First-principles data

V6GeSi (space group Pm-3), neutral Si-on-Ge antisite, 32-atom cell, from the pure elements by GGA-PBE => ΔEf -0.54 eV
GeSi4C4Sn (space group P3m1), neutral C vacancy defect (site 3 of 4), cell size N_atoms = 30 by r²SCAN => mean outward NN displacement Δr around the defect -0.195 Å, maximum host-atom displacement 1.039 Å
rutile-type zirconia, (001) surface, thickness t = 8.1 Å by r²SCAN => average nearest-neighbor distance ⟨dNN⟩ 2.013 Å, film thickness (nucleus to nucleus) 6.454 Å, minimum interatomic distance 1.961 Å
Al3Li, (111) slab, with a thickness of about 12 Å by PBE+D3 => electron work function 3.94 eV
CrMo3N4 (space group P-3m1) by r²SCAN (remark: doubtful) => D(E) averaged from about 0.2 eV below to about 0.2 eV above EF 0.448 states/eV per atom
ramsdellite MnO2 (space group Pnma) by HSEsol (remark: not the ground state) => theoretical energy band gap 3.11 eV; vs expt.: MnO2 (β): band gap = 0.26 eV (thermal gap from intrinsic conduction, intrinsic conductivity vs temperature)
ordered Al0.25In0.75As (space group P-43m), Ti at the In position, substituted fraction x = 1/12 by GGA-PBEsol => a-axis lattice constant 5.967 Å, avg. dopant–NN distance (4 neighbors) 2.505 Å, volume change per atom -0.734 %
MnSiSb2 (space group P3m1), (11-20) surface, thickness t = 6.0 Å by GGA-PBEsol => electron work function 4.79 eV
Zn3CdO4 (space group Pm-3m) by GGA-PBE => GH 53.33 GPa, polycrystalline Young's modulus (Hill) 143.2 GPa, maximum phonon frequency at Γ (simulation cell) 499.0 cm^-1, Poisson's ratio (Voigt–Reuss–Hill average) 0.342, longitudinal acoustic velocity (polycrystalline average) 5.667 km s⁻¹, S-wave velocity of the polycrystalline material 2.774 km s⁻¹
InAl2ScO6 (space group R3) by r²SCAN (remark: doubtful: it includes the strain energy of another functional's geometry) => enthalpy of mixing ΔH_mix from the R3 end members ScIn3O6 and ScAl3O6 11.82 meV/atom
MgZn2O3 (space group C2/m) by LDA => a-axis lattice constant 9.387 Å, b lattice parameter 4.199 Å, unit-cell parameter c 5.938 Å, calculated density 6.072 g/cc, average nearest-neighbor distance ⟨dNN⟩ 2.091 Å, angle β between the conventional lattice vectors a and c 108.4 °
ZrSSe (space group P-6m2), neutral S vacancy defect, 24-atom host supercell, chemical potentials taken from the elemental phases by LDA (remark: doubtful: it includes the strain energy of another functional's geometry) => ΔEf 1.76 eV